Computed values

- Rb₂HgCdCl₆ (I4/m, No. 87): r2SCAN+rVV10 shifted to the HSE06 gap n(0) 1.85, high-frequency dielectric constant 3.41, refractive index at 589 nm 1.91, long-wavelength Δn 0.016, birefringence at 589 nm 0.019, photon energy hν at the 1 per micron onset of direct absorption 3.32 eV
- Rb₂AuBrF₈ (Immm, No. 71): r2SCAN shifted to the HSE06 gap n(0) 1.63, high-frequency dielectric constant 2.66, refractive index at 589 nm 1.65, long-wavelength Δn 0.281, birefringence at 589 nm 0.303, Abbe's number 40
- ZnIn2SnP4 (I-42m): r2SCAN shifted to the HSE06 gap n(0) 3.08, high-frequency dielectric constant 9.51, refractive index at 589 nm 3.53, long-wavelength Δn 0.010, birefringence at 589 nm 0.012, photon energy hν at the 1 per micron onset of direct absorption 1.52 eV
- SrFeF5 (Cm): r2SCAN+U shifted to the HSE06 gap n(0) 1.50, high-frequency dielectric constant 2.24, refractive index at 589 nm 1.51, long-wavelength Δn 0.022, birefringence at 589 nm 0.024, Abbe's number 49
- BaCoNb₂O₈ (P1̄, No. 2): r2SCAN+U shifted to the HSE06 gap n(0) 2.13, high-frequency dielectric constant 4.56, refractive index at 589 nm 2.25, long-wavelength Δn 0.210, birefringence at 589 nm 0.281, Abbe's number 11
- Gd₃BiO₄Cl₄ (Amm2, No. 38): r2SCAN shifted to the HSE06 gap n(0) 2.05, high-frequency dielectric constant 4.20, refractive index at 589 nm 2.09, long-wavelength Δn 0.060, birefringence at 589 nm 0.063, Abbe's number 38
- Li₂PaNpN₄ (I4̄m2, No. 119): r2SCAN shifted to the HSE06 gap n(0) 2.72, high-frequency dielectric constant 7.42, refractive index at 589 nm 3.06, long-wavelength Δn 0.141, birefringence at 589 nm 0.261, photon energy hν at the 1 per micron onset of direct absorption 2.15 eV
- Na₃Ho₃TeS₈ (R3̄m, No. 166): r2SCAN shifted to the HSE06 gap n(0) 2.52, high-frequency dielectric constant 6.37, refractive index at 589 nm 2.81, long-wavelength Δn 0.264, birefringence at 589 nm 0.434, photon energy hν at the 1 per micron onset of direct absorption 2.66 eV
- RbInMo2O8 (Pnma): r2SCAN shifted to the HSE06 gap n(0) 1.88, high-frequency dielectric constant 3.54, refractive index at 589 nm 1.92, long-wavelength Δn 0.037, birefringence at 589 nm 0.040, Abbe's number 31
- Cs₅SiAs₃ (Pnma, No. 62): r2SCAN+rVV10 shifted to the HSE06 gap n(0) 2.53, high-frequency dielectric constant 6.39, refractive index at 589 nm 3.18, long-wavelength Δn 0.421, birefringence at 589 nm 1.081, photon energy hν at the 1 per micron onset of direct absorption 1.57 eV
- NaCaMoF₆ (P3̄1c, No. 163): r2SCAN+U shifted to the HSE06 gap n(0) 1.51, high-frequency dielectric constant 2.28, refractive index at 589 nm 1.52, long-wavelength Δn 0.040, birefringence at 589 nm 0.042, Abbe's number 60
- CsCdGaF₆ (Imma, No. 74): r2SCAN shifted to the HSE06 gap n(0) 1.48, high-frequency dielectric constant 2.18, refractive index at 589 nm 1.48, long-wavelength Δn 0.002, birefringence at 589 nm 0.002, Abbe's number 83
- LiCdScCl₆ (P3̄1c, No. 163): r2SCAN shifted to the HSE06 gap n(0) 1.81, high-frequency dielectric constant 3.29, refractive index at 589 nm 1.85, long-wavelength Δn 0.023, birefringence at 589 nm 0.025, Abbe's number 33
- Ba3PuTi2O9 (P-3m1): r2SCAN shifted to the HSE06 gap n(0) 2.17, high-frequency dielectric constant 4.71, refractive index at 589 nm 2.24, long-wavelength Δn 0.040, birefringence at 589 nm 0.057, Abbe's number 21
- YScPt₂Sb₂ (Pm, No. 6): r2SCAN shifted to the HSE06 gap n(0) 4.03, high-frequency dielectric constant 16.3, refractive index at 589 nm 4.81, long-wavelength Δn 0.027, birefringence at 589 nm 0.034, photon energy hν at the 1 per micron onset of direct absorption 0.96 eV
- Y2BeAlBO7 (P21): r2SCAN shifted to the HSE06 gap n(0) 1.79, high-frequency dielectric constant 3.20, refractive index at 589 nm 1.81, long-wavelength Δn 0.021, birefringence at 589 nm 0.023, Abbe's number 64
- Ca2AlTaO6 (I4/m): r2SCAN shifted to the HSE06 gap n(0) 1.97, high-frequency dielectric constant 3.89, refractive index at 589 nm 2.01, long-wavelength Δn 0.024, birefringence at 589 nm 0.025, Abbe's number 39
- CaEu₂I₆ (P3̄1m, No. 162): r2SCAN+rVV10 shifted to the HSE06 gap n(0) 1.87, high-frequency dielectric constant 3.49, refractive index at 589 nm 1.92, long-wavelength Δn 0.022, birefringence at 589 nm 0.030, Abbe's number 22
- Cs₃RbTc₂O₈ (C2/m, No. 12): r2SCAN shifted to the HSE06 gap n(0) 1.83, high-frequency dielectric constant 3.34, refractive index at 589 nm 1.62, long-wavelength Δn 0.026, birefringence at 589 nm 0.293, photon energy hν at the 1 per micron onset of direct absorption 1.63 eV
- CoSF (P2/m, No. 10): r2SCAN shifted to the HSE06 gap n(0) 2.54, high-frequency dielectric constant 6.46, refractive index at 589 nm 2.83, long-wavelength Δn 0.561, birefringence at 589 nm 0.822, photon energy hν at the 1 per micron onset of direct absorption 2.42 eV
- Zr₂O₃ (Pnma, No. 62): r2SCAN shifted to the HSE06 gap n(0) 3.28, high-frequency dielectric constant 10.8, refractive index at 589 nm 3.77, long-wavelength Δn 0.795, birefringence at 589 nm 1.243, photon energy hν at the 1 per micron onset of direct absorption 1.28 eV
- Ag₂InAsTe₄ (I4̄, No. 82): r2SCAN+rVV10 shifted to the HSE06 gap n(0) 3.41, high-frequency dielectric constant 11.6, refractive index at 589 nm 3.64, long-wavelength Δn 0.073, birefringence at 589 nm 0.535, photon energy hν at the 1 per micron onset of direct absorption 1.44 eV
- Tl₂PbI₄ (C2/m, No. 12): r2SCAN shifted to the HSE06 gap with spin–orbit coupling n(0) 2.61, high-frequency dielectric constant 6.80, refractive index at 589 nm 3.07, long-wavelength Δn 0.103, birefringence at 589 nm 0.193, photon energy hν at the 1 per micron onset of direct absorption 2.05 eV
- Li₃Mn₂PaSe₆ (C2/m, No. 12): r2SCAN shifted to the HSE06 gap n(0) 2.63, high-frequency dielectric constant 6.90, refractive index at 589 nm 2.95, long-wavelength Δn 0.190, birefringence at 589 nm 0.332, photon energy hν at the 1 per micron onset of direct absorption 2.42 eV